Computed values

Compound	Symmetry	System	Method	¹⁷O isotropic hyperfine coupling constant [MHz]	¹⁷O dipolar hyperfine coupling T (A∥ = a_iso + 2T) [MHz]	e²qQ/h for ¹⁷O [MHz]	net spin within the atom's Voronoi cell [electrons]
α-quartz SiO2	P3221	N on O's site next to P on Si's site, charge +1, spin 1/2, about C1 symmetry, nucleus: O with 2 Si at 1.60 to 1.62 Å, 2.69 Å from the atom with the most spin	DD-PBE0 on HSE06 geometries	-3.44	-5.66	-5.54	0.028